Calculated properties

Crystal; Symmetry; Functional; Remark; Total magnetic moment per atom [μB per atom]
ScTi4S5; P-6m2; r2SCAN meta-GGA; the magnetic order is undecided; 0.00
trigonal K2GeF6; -; r2SCAN meta-GGA; -; 0.00
Yb3(PO4)2; R-3m; r2SCANh; -; 0.00
Co3Te2Se2; C2/m; r2SCAN+rVV10; -; 0.00
NaMgAlF6; P321; PBE0; -; 0.00
V4Si2O11; P1; r2SCAN+U; -; 0.24
K3LiGeO4; C2; r2SCAN meta-GGA; -; 0.00
Tl2CuFeO5; P-6m2; r2SCAN meta-GGA; -; 0.00
WMo2Te6; Cm; r2SCAN+D4; -; 0.00
LiNbN2; R-3m; r2SCAN meta-GGA; -; 0.00
Tl3PO4; Fm-3m; r2SCAN+rVV10; -; 0.00
KInSe2; R-3m; r2SCANh; -; 0.00